DFT results

1. Na2PtC6N6 (P-31m): DFT-HSE06 calculated energy gap 7.22 eV
2. Pb3STe2 (Immm), +3% biaxial strain in the (010) plane: DFT-r2SCAN calculated energy gap 0.79 eV
3. C6H4Br2O2Se (Pc), at 2 GPa: rVV10 calculated energy gap 2.47 eV
4. Si3C2Sn (P3m1): DFT-PBEsol calculated energy gap 0.00 eV